- methyl-terminated amorphous SiO2 with residual OH (2.8 Si-CH3 and 1.4 OH per nm²), a model of SiOCH, reaction O-H* + Co(iPr-amd)2 → O-Co(iPr-amd)* + HiPr-amd (Co(iPr-amd)2 = bis(N,N'-diisopropylacetamidinato)cobalt) at a full inhibitor layer of (dimethylamino)trimethylsilane (bound by SiMe3(NMe2) + H* → SiC3H9* + C2H7N; 0.7 per nm²), surface cell area 1.45 nm²: HSE06-D3(BJ)//r²SCAN+rVV10 (remark: not checked against measurements; from a constrained structure, not a true saddle; one patch of a glass that a learned potential made; the slab may have a lower form) apparent barrier (transition state vs. separated reactants) -0.49 eV, activation energy Ea referenced to the adsorbed state 0.46 eV, shift of the transition-state energy by the inhibitor, inhibited less uninhibited surface, each at its best site 0.51 eV
- W(110) (clean surface), reaction Hf(NMe2)4 → Hf(NMe2)3* + NMe2* (Hf(NMe2)4 = tetrakis(dimethylamido)hafnium) at a full inhibitor layer of acetone (bound by acetone → C3H5O* + ½ H2; 4.7 per nm²), less one molecule per cell,, 1.48 nm² supercell, gas pressure 10 Pa: transition-state theory on r²SCAN+rVV10 (remark: not checked against measurements; from a constrained structure, not a true saddle; the product can fall back, so it assumes a further step that takes 1 s; with estimated vibrations) log10 of net reaction events per site per second at 150 °C, disregarding competing reactions -13.0, log10 of net reaction events per site per second at 250 °C, disregarding competing reactions -14.3, log10 of net reaction events per site per second at 350 °C, disregarding competing reactions -15.1
- pristine TiN(100), reaction [C5H7O2]* + Mo(CO)6 → [C5H7O2]Mo(CO)5* + CO at a full inhibitor layer of acetylacetone (enol) (bound by Hacac → C5H7O2* + ½ H2; 3.4 per nm²), surface cell area 1.78 nm²: r²SCAN+rVV10 (remark: not checked against measurements; from a constrained structure, not a true saddle; its electronic state is in doubt) activation energy Ea referenced to the adsorbed state 4.00 eV
- Cu(111) (clean surface), reaction CCTBA → Co2(CO)5(C6H10)* + CO* (CCTBA = dicobalt hexacarbonyl tert-butylacetylene) at a full inhibitor layer of aniline (bound by aniline → C6H6N* + ½ H2; 5.4 per nm²), surface cell area 1.48 nm²: r²SCAN+rVV10 (remark: not checked against measurements; a product has no bond to the surface, and might desorb; a surface atom is drawn up, over an unknown barrier) reaction energy to the adsorbed products, relative to the separated reactants 1.41 eV
- Ru(0001) (clean surface), reaction Ru(EtCp)2 → C14H17Ru* + H* (by C-H scission; Ru(EtCp)2 = bis(ethylcyclopentadienyl)ruthenium) at a full inhibitor layer of (3-aminopropyl)triethoxysilane (bound by APTES → SiC9H22NO3* + ½ H2; 1.3 per nm²), less one molecule per cell,, surface cell area 1.57 nm²: r²SCAN+rVV10 (remark: not checked against measurements; a higher saddle may lie on the way) apparent barrier (transition state vs. separated reactants) -1.58 eV, activation energy Ea referenced to the adsorbed state 0.24 eV, shift of the transition-state energy by the inhibitor, inhibited less uninhibited surface, each at its best site 0.71 eV
- a-HfO2 (6.7 OH/nm²) bearing O-MoH(C5H5)2* formed by O-H* + Cp2MoH2 → O-MoH(C5H5)2* + H2, reaction MoH(C5H5)2* + H2 → MoH2(C5H5)2* + H* (with that H on an atom that held the fragment), surface cell area 1.19 nm²: HSE06-D3(BJ)//r²SCAN+rVV10 (remark: not checked against measurements; one patch of a glass that a learned potential made; the saddle may be that of another motion) apparent barrier (transition state vs. separated reactants) 1.01 eV
- amorphous Si3N4 with 4.3 NH2 and 4.3 NH per nm², carrying the product of RuCpEt(CO)2 → RuC9H10O2* (with new covalent bonds), H2 adsorbed, surface cell area 1.16 nm²: r²SCAN+rVV10 (remark: one patch of a glass that a learned potential made; the reference surface relaxed to a lower form; the slab has a lower form) Δμ per cell on adsorption (positive for positive end outward) -0.03 e Å, ΔZPE for adsorption 0.05 eV, harmonic ΔS of adsorption at 250 °C and 1 bar -77 J/(mol K)
- amorphous Al2O3 surface with an OH density of 7.2 nm⁻², reaction Mo(CO)6 → Mo(CO)5* + CO at a full inhibitor layer of trimethoxy(phenyl)silane (bound by SiPh(OMe)3 + H* → SiC8H11O2* + CH4O; 1.8 per nm²), surface cell area 1.11 nm²: r²SCAN+rVV10 (remark: one patch of a glass that a learned potential made; the slab has a lower form) reacting Mo–O bond distance at the saddle point 2.68 Å, reacting Mo–C bond distance at the saddle point 2.96 Å
- amorphous MoO3 with 4.1 OH per nm² (a model of molybdenum's native oxide), carrying the product of O-H* + Ru(tmm)(CO)3 → O-Ru(CO)3(tmm·H)*, reaction Ru(CO)3(tmm·H)* + H2 → RuH(CO)3* + tmm·H2, surface cell area 1.46 nm²: r²SCAN+rVV10 (remark: one patch of a glass that a learned potential made) Ru–H bond length of the newly formed bond in the product 1.62 Å
- bare Mo(110), reaction [C6H13S]* + MoO2Cl2 → Cl* + [C6H13S]MoO2Cl* at a full inhibitor layer of hexanethiol (bound by HexSH → C6H13S* + ½ H2; 5.9 per nm²), 1.54 nm² cell, gas at 10 Pa: transition-state theory on optB88-vdW//r²SCAN+rVV10 (remark: not checked against measurements; from a constrained structure, not a true saddle; other bonds change too; the top may be a constrained point on the way into the layer; with estimated vibrations) log10 of net reaction events per site per second at 250 °C, disregarding competing reactions -20.3, log10 of net reaction events per site per second at 400 °C, disregarding competing reactions -15.9, log10 of net reaction events per site per second at 550 °C, disregarding competing reactions -13.0